formula, case, method, remark, result
a-LaAlO₃, "one He atom, at one cell's lowest site, centred 2.56 Å from the nearest atom of the undisturbed glass, closest contacts He to O 2.62 Å and He to O 2.63 Å, at rest", r2SCAN+rVV10, a learned potential made the glass, highest harmonic normal-mode frequency of the gas species with the glass network fixed 310 cm-1; 2nd highest harmonic normal-mode frequency of the gas species with the glass network fixed 200 cm-1; 3rd highest harmonic frequency of the guest (host atoms fixed) 180 cm-1
a-HfAl₂O₅, "one N2 molecule, at one cell's bottleneck, in a ring of 4 Al, 1 Hf and 5 O atoms, centred 1.92 Å from the nearest atom of the undisturbed glass, closest contact N to Hf 2.29 Å, at the transition state", r2SCAN+rVV10, "a learned potential made the glass; for the intact gas, which may also react with the glass", highest harmonic normal-mode frequency of the gas species with the glass network fixed 2300 cm-1; 2nd highest harmonic normal-mode frequency of the gas species with the glass network fixed 460 cm-1; 3rd highest harmonic frequency of the guest (host atoms fixed) 450 cm-1; 4th highest guest harmonic frequency in the frozen-host approximation 350 cm-1; 5th highest guest harmonic frequency in the frozen-host approximation 210 cm-1
a-SnO₂, "one Ne atom, at rest in the lowest-energy site of one cell, centered 2.7 Å from the nearest atom of the pristine glass, shortest contact Ne–O 2.73 Å", r2SCAN+rVV10, a learned potential made the glass, highest harmonic normal-mode frequency of the gas species with the glass network fixed 150 cm-1; 2nd highest harmonic normal-mode frequency of the gas species with the glass network fixed 80 cm-1; 3rd highest harmonic frequency of the guest (host atoms fixed) 40 cm-1
a-Sc₂O₃, "one Ne atom, at rest in the lowest-energy site of one cell, centered 2.47 Å from the nearest atom of the pristine glass, shortest contact Ne–O 2.54 Å", r2SCAN+rVV10, a learned potential made the glass, highest harmonic normal-mode frequency of the gas species with the glass network fixed 240 cm-1; 2nd highest harmonic normal-mode frequency of the gas species with the glass network fixed 200 cm-1; 3rd highest harmonic frequency of the guest (host atoms fixed) 90 cm-1
a-Zr₂Al₂O₇, "one Ne atom, at one cell's bottleneck, in a ring of 4 Al, 2 Zr and 6 O atoms, centred 1.69 Å from the nearest atom of the undisturbed glass, closest contact Ne to O 2.23 Å, at the transition state", r2SCAN+rVV10, a learned potential made the glass; bonds of the glass change, highest harmonic normal-mode frequency of the gas species with the glass network fixed 380 cm-1; 2nd highest harmonic normal-mode frequency of the gas species with the glass network fixed 280 cm-1
a-Na₂Si₂O₅, "one H2O molecule, at one cell's bottleneck, in a ring of 1 Na, 5 Si and 6 O atoms, centred 2.21 Å from the nearest atom of the undisturbed glass, closest contact H to O 1.58 Å, at the transition state", r2SCAN+rVV10, "a learned potential made the glass; for the intact gas, which may also react with the glass; a lower path may be missing", 7th highest guest harmonic frequency in the frozen-host approximation 390 cm-1; 8th highest guest harmonic frequency in the frozen-host approximation 310 cm-1
a-TiSi₂O₆, "one Xe atom, at one cell's bottleneck, in a ring of 2 Ti, 4 Si and 6 O atoms, centred 1.86 Å from the nearest atom of the undisturbed glass, closest contact Xe to O 2.79 Å, at the transition state", r2SCAN+rVV10, a learned potential made the glass, highest harmonic normal-mode frequency of the gas species with the glass network fixed 180 cm-1; 2nd highest harmonic normal-mode frequency of the gas species with the glass network fixed 140 cm-1
a-As₂Se₃, "one H2 molecule, at rest in the lowest-energy site of one cell, centered 3.09 Å from the nearest atom of the pristine glass, shortest contact H–As 3.01 Å", r2SCAN+rVV10, a learned potential made the glass, highest harmonic normal-mode frequency of the gas species with the glass network fixed 4280 cm-1; 2nd highest harmonic normal-mode frequency of the gas species with the glass network fixed 310 cm-1; 3rd highest harmonic frequency of the guest (host atoms fixed) 280 cm-1; 4th highest guest harmonic frequency in the frozen-host approximation 220 cm-1; 5th highest guest harmonic frequency in the frozen-host approximation 190 cm-1; 6th highest guest harmonic frequency in the frozen-host approximation 140 cm-1